Within rev-vdW-DF2//r2SCAN+rVV10, the reaction SiH3CH3(g) → SiH2CH3* + H* (dissociative adsorption) at the two atoms of one dimer (bare Si and bare Si) on biaxially strained (+3.0%) clean Si(001)-(2×1) (cell cross-section 2.51 nm² parallel to the surface) (remark: r2SCAN+rVV10 missed its lab check on barriers) is found to have an activation barrier from the adsorbed state of 0.31 eV, a transition-state energy relative to the separated reactants of -0.26 eV, a barrier for the reverse reaction of 1.90 eV and an Ea,overall (largest energy increase from any state to a later one) of 0.31 eV.